Computed values

Ca2Mg2PAsI2 in P2/m was studied in HSE06 (remark: doubtful: the cell and its end members may not have kept one structure), where its ΔH_mix relative to Ca4PAsI2 (P2/m) and Mg4PAsI2 (P2/m) equals -2.013 meV atom⁻¹.